Calculated properties

* wurtzite GaN with Ca on 8.33% of the cation sites and Nb on 4.17% of the cation sites, stress-free, one quasi-random Ga42Ca4Nb2N48 cell: r²SCAN+rVV10 effective CN of Ga 3.9, average bond length of Ga 1.951 Å, effective CN of Ca 4.0, average bond length of Ca 2.251 Å, effective CN of Nb 3.8, average bond length of Nb 1.943 Å
* Zn_Si near the a-SiO2/a-InGaZnO4 interface, 5.7 Å into the amorphous SiO2 from interface 2, at a site bonded to 4 O, Fermi level at the VBM of amorphous InGaZnO4, against hcp Zn and Si: HISS (remark: one site in one model; a hybrid's energy for a metal is a doubtful reference; not checked against measurements) E_f (q = 0) 9.30 eV, E_f (q = -1) 12.00 eV